Calculated properties

We ran HSE06 at r²SCAN's lattice on a complex of silicon replacing hafnium and aluminum replacing hafnium in hafnium(IV) oxide (space group No. 29) (charge state -3, C1 symmetry) and found that its average distance between the defect Si atom and 3 neighboring O atoms is 1.700 Å and its shortest Al–O bond length at the defect is 1.805 Å.